* pristine Cu(111), bis(acetylacetonato)dicarbonylruthenium adsorbed on a full inhibitor layer of butanethiol (bound by BuSH → C4H9S* + ½ H2; 6.1 per nm²), less one molecule per cell,, 1.48 nm² cell, gas at 10 Pa: transition-state theory on optB88-vdW//r²SCAN+rVV10 (remark: not checked against measurements; with estimated vibrations) log10 of the equilibrium fractional coverage by the intact molecule at 250 °C, ignoring reactions -4.0
* clean TiN(100) surface, SiH3(NSi2H6) adsorbed on a full inhibitor layer of butanethiol (bound by BuSH → C4H9S* + ½ H2; 5.6 per nm²), less one molecule per cell,, 1.78 nm² cell, gas at 10 Pa: transition-state theory on optB88-vdW//r²SCAN+rVV10 (remark: not checked against measurements; its electronic state is in doubt; the reference layer relaxed to a lower form; with estimated vibrations) log10 of the equilibrium fractional coverage by the intact molecule at 250 °C, ignoring reactions -7.4